Computed values

HSE06 under pressure (with r2SCAN's cells and pressures) predicts that ordered Ge0.75Si0.25O2 (P3221) has a dE_g/d ln V of the lowest direct gap (HSE06) of -1.73 eV.